Calculated properties

zinc-blende Sn0.5Ge0.5 was studied in AM05, where its density of states N(E) averaged over approximately E_F ± 0.2 eV equals 0.043 states/eV per atom and its total-energy difference E − E_P21 equals -74.91 meV/atom.
Bi2Sn3Sb6 [R3m, #160] (at 2 gigapascals) was studied in r2SCAN meta-GGA, where its density of states N(E) averaged over approximately E_F ± 0.4 eV equals 0.367 states/eV per atom.